Calculated properties

compound, case, theory, remark, min. Ti-O bond distance [Å], distance from Ti to its farthest bonded O neighbor [Å], r(Ti_surf–O_ads) [Å]
anatase TiO₂(001) hydroxylated to 4.7 terminal OH groups/nm², "surface Ti atom (bonded to 5 O, and to O of the adsorbate; 1.5 Å below the adsorbate-free surface's top heavy atom) beside the adsorbed product of the step O-H* + Ti(OEt)4 → O-Ti(OEt)3* + EtOH, adsorbed at a surface density of 0.78 × 10¹⁴ per cm²", r²SCAN+rVV10, the real surface's full reconstruction is left out; the product may have lower forms, 1.81, 2.07, 2.00